Simulation summary

| Compound | Space group | expt. | Functional | Remark | Result |
|---|---|---|---|---|---|
| rhombohedral NaYSe2 | R-3m, No. 166 | - | PBEsol on HSE06 bands with spin–orbit coupling | - | hole mobility at 300 K (in the basal plane) 43.66 cm²/(V s); hole mobility at 300 K (along c) 10.36 cm²/(V s); hole mobility at 300 K (in the strained plane, on average) 43.66 cm²/(V s); hole mobility at 300 K (normal to the strained plane) 10.36 cm²/(V s) |
| rhombohedral BeHgS2 | R3m, No. 160 | - | PBEsol on HSE06 bands with spin–orbit coupling | - | hole mobility at 300 K (in the basal plane) 29.09 cm²/(V s); hole mobility at 300 K (along c) 19.02 cm²/(V s); hole mobility at 300 K (along the stress) 19.02 cm²/(V s); hole mobility at 300 K (across the stress, on average) 29.09 cm²/(V s) |
| T2-MgAl2C2 | - | - | PBEsol on HSE06 bands with spin–orbit coupling | - | hole mobility at 300 K (in the basal plane) 21.26 cm²/(V s); hole mobility at 300 K (along c) 123.0 cm²/(V s); hole mobility at 300 K (along the stress) 21.26 cm²/(V s); hole mobility at 300 K (across the stress, on average) 72.15 cm²/(V s) |
| rhombohedral ordered Mg0.5Zn0.5Se | R-3m, No. 166 | - | PBEsol on HSE06 bands with spin–orbit coupling | - | hole mobility at 300 K (in the basal plane) 16.73 cm²/(V s); hole mobility at 300 K (along c) 6.551 cm²/(V s); hole mobility at 300 K (in the strained plane, on average) 16.73 cm²/(V s); hole mobility at 300 K (normal to the strained plane) 6.551 cm²/(V s) |
| CdZnS2 | P-4m2 | - | PBEsol on HSE06 bands with spin–orbit coupling | doubtful | hole mobility at 300 K (in the basal plane) 46.16 cm²/(V s); hole mobility at 300 K (along c) 41.83 cm²/(V s); hole mobility at 300 K (in the strained plane, on average) 46.16 cm²/(V s); hole mobility at 300 K (normal to the strained plane) 41.83 cm²/(V s) |
| wurtzite BP | - | BP (F-43m): hole mobility 500 cm²/(V s) (300 K, drift mobility, purest material); BP (sphalerite, F-43m): hole mobility 70 cm²/(V s) (300 K, low-temperature form) | PBEsol on HSE06 bands with spin–orbit coupling | doubtful | hole mobility at 300 K (in the basal plane) 2085 cm²/(V s); hole mobility at 300 K (in the strained plane, on average) 1862 cm²/(V s); hole mobility at 300 K (normal to the strained plane) 2085 cm²/(V s) |
| tetragonal ordered ZnS0.5Se0.5 | P-4m2, No. 115 | - | PBEsol on HSE06 bands with spin–orbit coupling | - | hole mobility at 300 K (in the basal plane) 77.80 cm²/(V s); hole mobility at 300 K (along c) 55.80 cm²/(V s); hole mobility at 300 K (in the strained plane, on average) 77.80 cm²/(V s); hole mobility at 300 K (normal to the strained plane) 55.80 cm²/(V s) |
| trigonal ordered Ga0.5Al0.5N | P3m1, No. 156 | Ga0.5Al0.5N (alloy, wurtzite, P63mc): hole mobility 2.7 cm²/(V s) (film, 2.2e+17 carriers per cm³, p-type, Mg-doped, on AlN/sapphire template) | PBEsol on HSE06 bands with spin–orbit coupling | - | hole mobility at 300 K (in the basal plane) 50.70 cm²/(V s); hole mobility at 300 K (along c) 20.91 cm²/(V s); hole mobility at 300 K (in the strained plane, on average) 35.80 cm²/(V s); hole mobility at 300 K (normal to the strained plane) 50.70 cm²/(V s) |
| rhombohedral Al4C3 | R-3m, No. 166 | - | PBEsol on HSE06 bands with spin–orbit coupling | - | hole mobility at 300 K (in the basal plane) 28.67 cm²/(V s); hole mobility at 300 K (along c) 10.95 cm²/(V s); hole mobility at 300 K (along the stress) 10.95 cm²/(V s); hole mobility at 300 K (across the stress, on average) 28.67 cm²/(V s) |
| rhombohedral ordered Ge0.5Si0.5C | R3m, No. 160 | - | PBEsol on HSE06 bands with spin–orbit coupling | doubtful | hole mobility at 300 K (in the basal plane) 445.8 cm²/(V s); hole mobility at 300 K (along c) 50.15 cm²/(V s); hole mobility at 300 K (in the strained plane, on average) 248.0 cm²/(V s); hole mobility at 300 K (normal to the strained plane) 445.8 cm²/(V s) |
| rhombohedral NaInSe2 | R-3m, No. 166 | - | PBEsol on HSE06 bands with spin–orbit coupling | - | hole mobility at 300 K (in the basal plane) 15.26 cm²/(V s); hole mobility at 300 K (along c) 2.344 cm²/(V s); hole mobility at 300 K (in the strained plane, on average) 15.26 cm²/(V s); hole mobility at 300 K (normal to the strained plane) 2.344 cm²/(V s) |
| AlN | - | hole mobility 14 cm²/(V s) (wurtzite, 300 K, intrinsic), hole mobility 14 cm²/(V s) (wurtzite, highest value) | PBEsol on HSE06 bands with spin–orbit coupling | - | hole mobility at 300 K (in the basal plane) 26.55 cm²/(V s); hole mobility at 300 K (along c) 154.3 cm²/(V s); hole mobility at 300 K (in the strained plane, on average) 26.55 cm²/(V s); hole mobility at 300 K (normal to the strained plane) 154.3 cm²/(V s) |
| trigonal ordered ZnS0.5Te0.5 | P3m1, No. 156 | - | PBEsol on HSE06 bands with spin–orbit coupling | - | hole mobility at 300 K (in the basal plane) 215.4 cm²/(V s); hole mobility at 300 K (along c) 29.70 cm²/(V s); hole mobility at 300 K (in the strained plane, on average) 215.4 cm²/(V s); hole mobility at 300 K (normal to the strained plane) 29.70 cm²/(V s) |
| trigonal ordered Ga0.5Al0.5P | P3m1, No. 156 | - | PBEsol on HSE06 bands with spin–orbit coupling | - | hole mobility at 300 K (in the basal plane) 192.3 cm²/(V s); hole mobility at 300 K (along c) 116.2 cm²/(V s); hole mobility at 300 K (in the strained plane, on average) 192.3 cm²/(V s); hole mobility at 300 K (normal to the strained plane) 116.2 cm²/(V s) |
| rhombohedral B2AsSb | R3m, No. 160 | - | PBEsol on HSE06 bands with spin–orbit coupling | - | hole mobility at 300 K (in the basal plane) 4081 cm²/(V s); hole mobility at 300 K (along c) 1229 cm²/(V s); hole mobility at 300 K (along the stress) 1229 cm²/(V s); hole mobility at 300 K (across the stress, on average) 4081 cm²/(V s) |
| GaBP2 | R3m | - | PBEsol on HSE06 bands with spin–orbit coupling | - | hole mobility at 300 K (in the basal plane) 724.0 cm²/(V s); hole mobility at 300 K (along c) 252.2 cm²/(V s); hole mobility at 300 K (along the stress) 724.0 cm²/(V s); hole mobility at 300 K (across the stress, on average) 488.1 cm²/(V s) |
| InN | - | hole mobility 30 cm²/(V s) (wurtzite, 300 K) | PBEsol on HSE06 bands with spin–orbit coupling | - | hole mobility at 300 K (in the basal plane) 56.92 cm²/(V s); hole mobility at 300 K (along c) 42.40 cm²/(V s); hole mobility at 300 K (in the strained plane, on average) 56.92 cm²/(V s); hole mobility at 300 K (normal to the strained plane) 42.40 cm²/(V s) |
| 2H-SnS2 | P-3m1 | - | PBEsol on HSE06 bands with spin–orbit coupling | - | hole mobility at 300 K (in the basal plane) 5.728 cm²/(V s); hole mobility at 300 K (along c) 35.87 cm²/(V s); hole mobility at 300 K (in the strained plane, on average) 5.728 cm²/(V s); hole mobility at 300 K (normal to the strained plane) 35.87 cm²/(V s) |
| trigonal YScGaN3 | P3m1, No. 156 | - | PBEsol on HSE06 bands with spin–orbit coupling | - | hole mobility at 300 K (in the basal plane) 64.78 cm²/(V s); hole mobility at 300 K (along c) 319.3 cm²/(V s); hole mobility at 300 K (in the strained plane, on average) 64.78 cm²/(V s); hole mobility at 300 K (normal to the strained plane) 319.3 cm²/(V s) |
| trigonal ScInAlN3 | P3m1, No. 156 | - | PBEsol on HSE06 bands with spin–orbit coupling | - | hole mobility at 300 K (in the basal plane) 44.70 cm²/(V s); hole mobility at 300 K (along c) 156.5 cm²/(V s); hole mobility at 300 K (along the stress) 156.5 cm²/(V s); hole mobility at 300 K (across the stress, on average) 44.70 cm²/(V s) |
| tetragonal BeZnS2 | P-4m2, No. 115 | - | PBEsol on HSE06 bands with spin–orbit coupling | doubtful | hole mobility at 300 K (in the basal plane) 85.93 cm²/(V s); hole mobility at 300 K (along c) 90.56 cm²/(V s); hole mobility at 300 K (along the stress) 90.56 cm²/(V s); hole mobility at 300 K (across the stress, on average) 85.93 cm²/(V s) |
| AlB2N3 | I-4m2 | - | PBEsol on HSE06 bands with spin–orbit coupling | - | hole mobility at 300 K (in the basal plane) 87.57 cm²/(V s); hole mobility at 300 K (along c) 66.45 cm²/(V s); hole mobility at 300 K (in the strained plane, on average) 87.57 cm²/(V s); hole mobility at 300 K (normal to the strained plane) 66.45 cm²/(V s) |